DFT results

| crystal | space group | case | functional | distance from the Ni atom to its nearest neighbour, Se (charge 0) [Å] | displacement of the Ni atom from the lattice site (charge 0) [Å] |
|---|---|---|---|---|---|
| ordered Mg₀.₂₅Zn₀.₇₅Se | P4̄3m | Ni substitutional on Mg (Ni_Mg), alloy with ordered site occupancies | DD-RSH-CAM | 2.47 | 0.09 |